Simulation summary

compound & system & method & remark & defect–domain-wall binding energy (positive = attractive) [eV] & unsigned energy difference of the defect between the two domains [eV] \\
\hline
Sc in place of Al paired with a vacancy of N at the 180° domain wall on (21-30) in wurtzite AlN & an IDB* with a kink every 2½ cells, whose step moves those kinks, charge +1, defect at (0.333, 0.667, 0) and (0.667, 0.333, 0) of the non-polar parent's cell, one defect per 82 Å² of wall & r2SCAN on r2SCAN+rVV10 geometries & not checked against measurements; uncorrected for its images' field, which can attract the wall & 0.370 & 0.000 \\
Cr in place of Al at the 180° domain wall on (11-20) in wurtzite AlN & the armchair inversion boundary, charge 0, one defect per 107 Å² of wall & r2SCAN+rVV10 & not checked against measurements & 0.207 & 0.002 \\